r²SCAN predicts that ScIn3S6 (space group R3) has a volume of 22 Å³ per atom.
r²SCAN gives a (301)-oriented NiPt8 surface (space group I4/mmm) a work function of 5.5 eV.
r²SCAN gives BaAuO2 (space group C2/m) a bulk modulus of 82 GPa.
r²SCAN gives a (110)-oriented Zr4Ir surface (space group I4/m) a work function of 3.6 eV.